First-principles data

We ran the study of a defect (r2SCAN+rVV10, against HSE06's band edges) on a H interstitial in tetragonal Zn<sub>2</sub>SnSiAs<sub>4</sub> (space group I-4) and found that its defect formation enthalpy at mid-gap E<sub>F</sub> under the growth conditions most favourable to the defect is 1.82 eV.
We ran the study of a defect (r2SCAN, against HSE06's band edges) on a Ga-on-Al substitution in monoclinic LiAlSi<sub>2</sub>As<sub>4</sub> (space group Pc) and found that its defect formation enthalpy at mid-gap E<sub>F</sub> under the growth conditions most favourable to the defect is -0.02 eV.
When a Ta-on-Sn substitution in orthorhombic SnAs<sub>2</sub>O<sub>5</sub> (space group Pbcn) is calculated with the study of a defect (r2SCAN, against HSE06's band edges), the defect formation enthalpy at mid-gap E<sub>F</sub> under the growth conditions most favourable to the defect is 0.45 eV.
We ran the study of a defect (r2SCAN+rVV10, against HSE06's band edges) on a H interstitial in orthorhombic GeSiSb<sub>2</sub>As<sub>2</sub> (space group Pnma) and found that its defect formation enthalpy at mid-gap E<sub>F</sub> under the growth conditions most favourable to the defect is 1.43 eV.
When a Na-on-Ca substitution in cubic K<sub>3</sub>Ca<sub>12</sub>Bi<sub>4</sub>Se<sub>3</sub>I<sub>3</sub>Br<sub>6</sub> (space group Pm-3n) is calculated with the study of a defect (r2SCAN, against HSE06's band edges, with one trapped carrier's self-interaction removed), the defect formation enthalpy at mid-gap E<sub>F</sub> under the growth conditions most favourable to the defect is 0.34 eV.
We ran the study of a defect (r2SCAN+rVV10, against HSE06's band edges) on a Zn-on-Ga substitution in chalcopyrite silver thiogallate and found that its defect formation enthalpy at mid-gap E<sub>F</sub> under the growth conditions most favourable to the defect is 0.11 eV.
We ran the study of a defect (r2SCAN, against HSE06's band edges) on an As-on-Se substitution in tetragonal magnesium beryllium selenide (MgBe<sub>3</sub>Se<sub>4</sub>) (space group P-4m2) and found that its defect formation enthalpy at mid-gap E<sub>F</sub> under the growth conditions most favourable to the defect is 0.74 eV.
We ran the study of a defect (r2SCAN, against HSE06's band edges) on interstitial Na in alpha-Bi2O3 (space group P21/c) and found that its defect formation enthalpy at mid-gap E<sub>F</sub> under the growth conditions most favourable to the defect is 1.00 eV and its mid-gap formation enthalpy ΔH<sub>f</sub> of the Na interstitial (Δμ_Na = 0 relative to the element) is -0.64 eV.
We ran the study of a defect (r2SCAN, against HSE06's band edges, with one trapped carrier's self-interaction removed) on Pb on Bi's site in YBi3O6 (space group R-3) and found that its defect formation enthalpy at mid-gap E<sub>F</sub> under the growth conditions most favourable to the defect is -0.10 eV.
We ran the study of a defect (r2SCAN+rVV10, against HSE06's band edges, with one trapped carrier's self-interaction removed) on a N-on-O substitution in triclinic hafnium zirconium tin oxide (HfZr<sub>3</sub>Sn<sub>4</sub>O<sub>12</sub>) (space group P1) and found that its defect formation enthalpy at mid-gap E<sub>F</sub> under the growth conditions most favourable to the defect is 1.50 eV.
When a Ca-on-Y substitution in triclinic Na<sub>2</sub>Y<sub>14</sub>RhO<sub>14</sub>I<sub>14</sub>Br<sub>5</sub> (space group P-1) is calculated with the study of a defect (r2SCAN, against HSE06's band edges, with one trapped carrier's self-interaction removed), the defect formation enthalpy at mid-gap E<sub>F</sub> under the growth conditions most favourable to the defect is 0.24 eV.
When a Sb-on-Te substitution in orthorhombic cesium cadmium telluride (Cs<sub>2</sub>Cd<sub>3</sub>Te<sub>4</sub>) (space group Ibam) is calculated with the study of a defect (r2SCAN+rVV10, against HSE06's band edges), the defect formation enthalpy at mid-gap E<sub>F</sub> under the growth conditions most favourable to the defect is 0.43 eV.
When a vanadium-on-Be substitution in monoclinic magnesium beryllium sulfide (MgBe<sub>2</sub>S<sub>3</sub>) (space group Cc) is calculated with the study of a defect (r2SCAN, against HSE06's band edges), the defect formation enthalpy at mid-gap E<sub>F</sub> under the growth conditions most favourable to the defect is 1.26 eV.
When a N-on-O substitution in rhombohedral CaPbAlTaO<sub>6</sub> (space group R3) is calculated with the study of a defect (r2SCAN, against HSE06's band edges, with one trapped carrier's self-interaction removed), the defect formation enthalpy at mid-gap E<sub>F</sub> under the growth conditions most favourable to the defect is 2.50 eV.
When a Sb-on-Te substitution in triclinic Nd<sub>2</sub>MoTe<sub>4</sub>O<sub>14</sub> (space group P-1) is calculated with the study of a defect (r2SCAN, against HSE06's band edges), the defect formation enthalpy at mid-gap E<sub>F</sub> under the growth conditions most favourable to the defect is 0.64 eV.
When a Cl interstitial in monoclinic indium titanium oxide (In<sub>2</sub>Ti<sub>2</sub>O<sub>7</sub>) (space group C2/m) is calculated with the study of a defect (r2SCAN, against HSE06's band edges), the defect formation enthalpy at mid-gap E<sub>F</sub> under the growth conditions most favourable to the defect is 2.58 eV and the mid-gap formation enthalpy ΔH<sub>f</sub> of the Cl interstitial (Δμ_Cl = 0 relative to the element) is 1.38 eV.
When a H interstitial in tetragonal ordered Ga<sub>0.375</sub>Al<sub>0.625</sub>Sb (space group P-4) is calculated with the study of a defect (r2SCAN+rVV10, against HSE06's band edges), the defect formation enthalpy at mid-gap E<sub>F</sub> under the growth conditions most favourable to the defect is 1.63 eV.
We ran the study of a defect (r2SCAN, against HSE06's band edges, with one trapped carrier's self-interaction removed) on an As-on-Se substitution in monoclinic Cu<sub>2</sub>MgSiSe<sub>3</sub>S (space group Cm) and found that its defect formation enthalpy at mid-gap E<sub>F</sub> under the growth conditions most favourable to the defect is 0.80 eV.
We ran the study of a defect (r2SCAN, against HSE06's band edges) on a H interstitial in triclinic Be<sub>8</sub>Hg<sub>2</sub>Po<sub>7</sub>Te<sub>3</sub> (space group P1) and found that its defect formation enthalpy at mid-gap E<sub>F</sub> under the growth conditions most favourable to the defect is 1.26 eV.
We ran the study of a defect (r2SCAN, against HSE06's band edges) on a F-on-O substitution in calcite-type aluminum orthoborate (space group R-3c) and found that its defect formation enthalpy at mid-gap E<sub>F</sub> under the growth conditions most favourable to the defect is 1.92 eV.
When Sb on Te's site in Mg2TeSe (space group I-42d) is calculated with the study of a defect (r2SCAN+rVV10, against HSE06's band edges), the defect formation enthalpy at mid-gap E<sub>F</sub> under the growth conditions most favourable to the defect is 1.16 eV.
When interstitial H in NbTe2I2 (space group P-1) is calculated with the study of a defect (r2SCAN+rVV10, against HSE06's band edges), the defect formation enthalpy at mid-gap E<sub>F</sub> under the growth conditions most favourable to the defect is 1.63 eV and the formation energy of H_i⁺ at the VBM is 1.45 eV.
We ran the study of a defect (r2SCAN+rVV10, against HSE06's band edges) on a H interstitial in rhombohedral calcium bismuth iodide (Ca<sub>2</sub>BiI) (space group R-3m) and found that its defect formation enthalpy at mid-gap E<sub>F</sub> under the growth conditions most favourable to the defect is 1.05 eV.
When a H interstitial in hexagonal SiI<sub>2</sub> (silicon diiodide) (space group P6<sub>3</sub>/m) is calculated with the study of a defect (r2SCAN+rVV10, against HSE06's band edges), the defect formation enthalpy at mid-gap E<sub>F</sub> under the growth conditions most favourable to the defect is 1.87 eV and the formation energy of H_i⁺ at the VBM is 1.26 eV.